Formula & Space group & System & Theory & Remark & Work function [eV] \\
\hline
Ca$_{6}$GaAl(100) surface & I4/mmm, No. 139 & 7.9 Å film & hybrid DFT (HSE06) & - & 3.02 \\
Pd$_{5}$Au$_{4}$Ag$_{2}$(010) surface & P-1, No. 2 & 4.8 Å film & hybrid DFT (HSE06) & - & 5.11 \\
Sc2Rh6B & Fm-3m & (111) surface, 18.3 Å film & HSEsol & - & 4.49 \\
Ag$_{8}$Al$_{3}$(001) surface & C2/m, No. 12 & 10.1 Å film & DFT (PBEsol) & - & 4.28 \\
Y$_{2}$SnN(11-20) surface & R-3m, No. 166 & 5.2 Å film & DFT (r2SCAN) & - & 2.83 \\
Ti$_{2}$NSb(11-20) surface & P6$_{3}$/mmc, No. 194 & 8.0 Å film & BEEF-vdW & - & 4.10 \\
Ti$_{4}$Fe$_{2}$As$_{3}$ & - & (010) film, about 11 Å thick ({10-10} on the underlying hexagonal axes) & DFT (r2SCAN) & doubtful & 3.76 \\
SrCuZn3 & Cmcm & (100) surface, 6.0 Å film & HSEsol & - & 3.42 \\